Relaxed structures from a DFT study of B substituting for Si at the coincidence interface of tetragonal MoSi2(110) with β-Si3N4(0001)

They can include metastable forms and reference structures, such as a clean host or a free molecule. Learned potentials proposed many of the starting structures, and made any amorphous part.

A slab (BMo18N32Si59), relaxed in r2SCAN with the first 23 atoms held:
110
Lattice="6.7653 3.9183 0 -6.7868 3.9183 0 0 0 36.77" pbc="T T F"
N -0.237 2.461 15.292
N -4.623 2.764 15.269
Si 3.913 4.116 15.349
N -2.154 6.42 15.278
Si 1.504 2.248 15.356
Si 1.093 5.274 15.412
N 2.167 3.876 15.477
N 2.047 1.276 16.677
Si -4.085 3.576 16.692
N 4.467 5.071 16.654
Si -1.153 2.476 16.771
N -2.33 3.887 16.775
N 0.05 5.395 16.824
Si -1.728 5.633 16.766
Si 1.743 1.267 18.424
Si 4.189 4.919 18.395
Si -0.14 4.968 18.615
Si -2.494 3.752 18.793
Mo 1.912 6.416 18.927
Mo -0.333 2.449 19.139
Si 2.005 3.74 19.099
Si 6.443 3.812 19.066
Mo -2.563 6.351 19.054
N 1.68 4.901 5.931
B 2.914 4.536 5.957
Si 1.059 1.217 6.733
N -0.631 1.581 6.711
Si 4.863 4.206 6.719
N -1.229 6.515 6.695
N -5.242 3.462 6.808
Si 0.578 5.965 6.756
N -2.362 3.864 7.927
Si -1.377 2.379 8.135
Si -4.132 3.775 8.143
Si -1.558 5.466 8.116
N 2.005 1.496 8.187
N 4.354 4.898 8.243
N 0.149 5.181 8.238
N -0.332 2.441 9.538
N -4.604 2.842 9.547
N -2.129 6.325 9.539
Si 1.436 2.303 9.588
N 2.17 3.875 9.618
Si 3.901 4.01 9.618
Si 1.158 5.287 9.615
N 1.92 1.391 11.007
Si -1.313 2.428 11.009
Si -4.12 3.699 11.008
N -2.354 3.866 10.972
N 4.445 4.89 11.023
N 0.141 5.325 11.036
Si -1.623 5.482 11.008
N -0.311 2.43 12.434
N -4.622 2.835 12.433
N -2.116 6.356 12.433
Si 1.455 2.252 12.467
N 2.172 3.872 12.495
Si 3.936 4.057 12.475
Si 1.12 5.302 12.496
N 1.956 1.381 13.884
Si -1.287 2.449 13.899
Si -4.111 3.678 13.88
N -2.347 3.876 13.917
N 4.44 4.93 13.881
N 0.122 5.311 13.927
Si -1.639 5.503 13.896
Si -3.726 3.095 21.124
Si 3.071 1.778 21.214
Si 5.299 3.091 21.207
Si 0.8 5.723 21.206
Mo 0.81 0.476 21.286
Si -1.465 1.79 21.258
Si 0.807 3.097 21.256
Mo -1.459 4.402 21.27
Mo 3.05 4.418 21.292
Si 1.937 1.137 23.497
Mo -0.324 2.441 23.523
Mo 4.193 2.447 23.516
Si -2.575 3.757 23.46
Si 1.944 3.76 23.477
Si 6.46 3.754 23.471
Si -0.341 5.051 23.481
Si 4.181 5.056 23.512
Mo 1.927 6.367 23.508
Mo -1.451 4.399 25.75
Si 0.805 5.712 25.749
Mo 0.82 0.49 25.759
Si -1.444 1.797 25.762
Si 3.078 1.796 25.751
Si -3.715 3.099 25.756
Si 0.806 3.096 25.77
Si 5.32 3.093 25.775
Mo 3.058 4.409 25.755
Si 1.951 1.142 28.046
Mo -0.339 2.458 27.998
Mo 4.228 2.461 27.953
Si 6.484 3.769 28.037
Si 4.179 5.041 28.044
Si -0.346 5.055 28.042
Mo 1.931 6.34 27.994
Si 1.954 3.719 28.06
Si -2.601 3.782 28.057
Mo 0.866 0.513 30.183
Si 5.366 3.12 30.215
Mo 3.038 4.331 30.197
Mo -1.531 4.418 30.197
Si -1.44 1.788 30.254
Si -3.72 2.973 30.284
Si 0.694 3.149 30.29
Si 0.802 5.718 30.251

A slab (BMo18N32Si59, net moment 0.9 μB), relaxed in r2SCAN with the first 23 atoms held:
110
Lattice="6.7653 3.9183 0 -6.7868 3.9183 0 0 0 36.77" pbc="T T F"
N -0.237 2.461 15.292
N -4.623 2.764 15.269
Si 3.913 4.116 15.349
N -2.154 6.42 15.278
Si 1.504 2.248 15.356
Si 1.093 5.274 15.412
N 2.167 3.876 15.477
N 2.047 1.276 16.677
Si -4.085 3.576 16.692
N 4.467 5.071 16.654
Si -1.153 2.476 16.771
N -2.33 3.887 16.775
N 0.05 5.395 16.824
Si -1.728 5.633 16.766
Si 1.743 1.267 18.424
Si 4.189 4.919 18.395
Si -0.14 4.968 18.615
Si -2.494 3.752 18.793
Mo 1.912 6.416 18.927
Mo -0.333 2.449 19.139
Si 2.005 3.74 19.099
Si 6.443 3.812 19.066
Mo -2.563 6.351 19.054
N 1.687 4.904 5.943
B 2.923 4.548 5.964
Si 1.073 1.235 6.704
N -0.628 1.584 6.716
Si 4.872 4.214 6.724
N -1.227 6.517 6.7
N -5.245 3.469 6.81
Si 0.581 5.972 6.761
N -2.364 3.864 7.934
Si -1.375 2.376 8.131
Si -4.14 3.782 8.139
Si -1.559 5.465 8.114
N 2.007 1.504 8.182
N 4.352 4.899 8.249
N 0.149 5.182 8.243
N -0.333 2.442 9.541
N -2.129 6.325 9.543
Si 1.437 2.301 9.581
N -4.604 2.843 9.55
N 2.168 3.875 9.631
Si 3.899 4.01 9.618
Si 1.159 5.288 9.614
N 1.921 1.391 11.009
Si -1.312 2.428 11.005
Si -4.12 3.699 11.004
N -2.354 3.866 10.982
N 4.444 4.89 11.028
N 0.141 5.325 11.042
Si -1.624 5.482 11.005
N -0.311 2.43 12.437
N -4.622 2.836 12.436
N -2.116 6.356 12.437
Si 1.455 2.252 12.463
N 2.172 3.872 12.505
Si 3.936 4.057 12.473
Si 1.121 5.302 12.494
N 1.956 1.381 13.889
Si -1.287 2.448 13.894
Si -4.111 3.679 13.875
N -2.347 3.876 13.926
N 4.44 4.93 13.886
N 0.122 5.311 13.932
Si -1.638 5.502 13.891
Si -3.726 3.095 21.124
Si 5.299 3.09 21.207
Si -3.716 5.695 21.213
Si 0.8 5.723 21.205
Mo 0.81 0.475 21.287
Si -1.465 1.789 21.258
Si 0.808 3.096 21.255
Mo -1.459 4.402 21.27
Mo 3.051 4.417 21.292
Si 1.937 1.136 23.497
Mo -0.324 2.44 23.523
Mo 4.193 2.446 23.516
Si -2.576 3.756 23.46
Si 1.944 3.759 23.477
Si 6.46 3.753 23.471
Si -0.341 5.05 23.481
Si 4.181 5.055 23.512
Mo 1.927 6.366 23.508
Mo -1.452 4.398 25.749
Si 0.805 5.711 25.749
Mo 0.82 0.488 25.759
Si -1.445 1.796 25.761
Si 3.078 1.795 25.751
Si -3.715 3.098 25.756
Si 0.806 3.095 25.769
Si 5.319 3.092 25.775
Mo 3.058 4.408 25.755
Si 1.95 1.141 28.046
Mo -0.339 2.457 27.998
Mo 4.227 2.46 27.953
Si 6.484 3.767 28.037
Si 4.178 5.04 28.044
Si -0.347 5.054 28.042
Mo 1.93 6.339 27.994
Si 1.953 3.718 28.06
Si -2.601 3.781 28.057
Mo 0.865 0.512 30.183
Si 5.365 3.119 30.215
Mo 3.037 4.329 30.197
Mo -1.532 4.416 30.197
Si -1.44 1.786 30.254
Si -3.721 2.972 30.284
Si 0.693 3.147 30.29
Si 0.802 5.717 30.251
